LaYSe2 (R3m)
functional: r²SCAN+rVV10
unscreened Drude plasma energy: 2.10 eV
lowest unscreened intraband plasma energy over electric-field directions: 1.67 eV
lowest plasmon energy: 14.12 eV
interband threshold energy Eib: 0.31 eV
LSPR quality factor −ε′/ε″ (λ = 633 nm): 0.57
solar absorptance of an opaque sample: 50 %